DFT results

| Compound | Case | Theory | Remark | C_Q(⁷¹Ga) [MHz] |
|---|---|---|---|---|
| low-density amorphous structure of InGaZnO4 at 5.53 grams per cubic centimetre | Ga atom (bonded to 5 O; to 6 O without the defect; 2.73 Å from the defect) at interstitial H (charge +1; as a hydroxyl; nearest metals Zn at 2.5 Å, Ga at 2.7 Å, In at 2.8 Å, Zn at 2.9 Å and Zn at 3.0 Å) | HSE06 on r2SCAN geometries | such values missed their lab check; a learned potential made the glass | -35.1 |